{"compound": "CsAcMnS₄", "space_group": "P2₁/m, #11", "method": "r2SCAN+rVV10 shifted to the HSE06 gap", "refractive index in the long-wavelength limit": 2.42, "optical dielectric constant": 5.84, "refractive index at 589 nm": 2.80, "birefringence in the long-wavelength limit": 0.280, "optical birefringence at 589 nm": 0.554, "direct absorption edge (α = 1 μm⁻¹) [eV]": 1.34}